r2SCAN predicts that Sr3LaCd4 (space group Im-3m) has a volume of 32.0 Å³ per atom.